DFT results

DFT-HSE06 run on CdZnSeTe (I212121), at 8 GPa finished: atomic volume = 25.5 A^3/atom
MS0 run on YMg3 (P6_3/mmc, no. 194), at the lattice parameters of YAl3 finished: calculated bandgap energy = 0.00 eV
DFT-r2SCAN run on InAl7As5Bi3 (R3m) finished: calculated lowest direct bandgap = 0.200 eV
DFT-r2SCAN run on Ta2CoRu5 (I4/mmm) finished: heat of formation = -0.16 eV per atom
SevenNet-0 (machine-learned potential) run on Rb2CdF4 (I4/mmm), -0.8% biaxial strain in the (001) plane finished: atomic volume = 20.3 A^3/atom
DFT-HSE06 run on Cd2OS (P3m1, no. 156), at p = 2 GPa finished: atomic volume = 20.1 A^3/atom
DFT-PBEsol run on CsK2InCl6 (R-3, no. 148) finished: atomic volume = 33.8 A^3/atom
DFT (LDA) run on CaLaPdCu (F-43m) (remark: without LO-TO splitting) finished: maximum zone-center phonon frequency (no LO-TO splitting) = 185 1/cm
r2SCAN+D3(BJ) run on BaSnF6 (Cmme, no. 67) finished: heat of formation = -3.33 eV per atom
DFT-r2SCAN run on TiCuB (P-3m1, no. 164) finished: volumetric mass density = 5.867 g/cc, average nearest-neighbor distance ⟨d_NN⟩ = 2.171 Å, lattice parameter a = 2.982 Å, c lattice constant = 8.982 Å, average of the 12 shortest interatomic distances from the Cu site = 2.774 Å
DFT-r2SCAN run on PbSi5C6 (Pmm2) finished: hole effective mass (harmonic mean over directions) = 0.692 mₑ, G_VRH = 167.5 GPa, Young's modulus (Voigt–Reuss–Hill average) = 393.0 GPa, ν_VRH = 0.173, longitudinal wave velocity of the polycrystalline aggregate = 9.118 km s⁻¹
DFT-r2SCAN run on Ti6CN5 (R32) finished: volumetric mass density = 5.157 g/cc, average nearest-neighbor distance ⟨d_NN⟩ = 2.150 Å, lattice parameter a = 5.042 Å, c lattice constant = 16.20 Å, average of the 6 shortest interatomic distances from the Ti site = 2.156 Å
DFT-r2SCAN run on Pb5Si3 (Amm2, no. 38) (remark: doubtful: two programs disagree under PBEsol) finished: c lattice constant = 14.29 Å
DFT-HSE06 run on MnPd2In (Fm-3m), +1.5% biaxial strain in the (001) plane finished: DOS near E_F (about ±0.2 eV) = 0.342 states/eV per atom, spin polarisation near the Fermi level = -13.62 %, largest local spin magnetic moment μ_spin = 4.533 Bohr magnetons, total energy per atom referenced to zero strain = 0.746 meV/atom, mean in-plane stress σ_∥ (positive = tensile) = 0.878 GPa [experiment: unstrained MnPd2In (cubic, Fm-3m): ordered moment = 4.3 μB (for Mn, 4.2 K)]
r2SCAN+SOC run on Al4NAs2Bi (I-4, no. 82) finished: heat of formation = -0.45 eV per atom
DFT-PBEsol run on BaIr2BP (I4mm, no. 107) finished: stiffness matrix element C33 = 124.8 GPa, stiffness matrix element C44 = 41.50 GPa, direction-averaged Drude plasma frequency = 2.824 eV, intraband plasma energy for polarisation parallel to the basal plane = 2.677 eV, intraband plasma frequency ω_p (E ∥ c) = 3.096 eV, orientationally averaged ρλ figure of merit = 30.80 10⁻¹⁶ Ω m²
DFT (LDA) run on Pt4Pd6LiAg (I4/mmm, no. 139) finished: DOS near E_F (about ±0.4 eV) = 1.294 states/eV per atom
DFT-PBEsol run on NbWV2Ge2 (P4mm, no. 99) finished: atomic volume = 14.6 A^3/atom
DFT-HSE06 run on CsNa2Bi (Pmmn, no. 59) finished: heat of formation = -0.45 eV per atom
DFT-HSE06 run on Ba3Sr3B2P2O6 (P-6m2, no. 187) (remark: doubtful: it includes the strain energy of another functional's geometry) finished: mixing enthalpy with respect to P63/mmc Sr3BPO3 and P63/mmc Ba3BPO3 = 15.61 meV/atom
DFT-PBEsol run on BeCd2Te3 (P3m1, no. 156), biaxial ε_∥ = +1.2%, (0001) plane finished: atomic volume = 30.5 A^3/atom
DFT-PBEsol run on BaMgAu2V2O8 (P-3, no. 147), at the lattice parameters of BaMgAg2V2O8 finished: lowest ω_opt(Γ) (< 0 if imaginary) = -38.30 1/cm
PET-OMat-S (machine-learned potential) run on SiGe (P-6m2, no. 187), shear strain of +2.4% between the [0001] and [11-20] directions finished: lowest ω_opt(Γ) (< 0 if imaginary) = 66.10 1/cm
DFT-HSE06 run on GaBN2 (P-4m2, no. 115) finished: calculated bandgap energy = 4.39 eV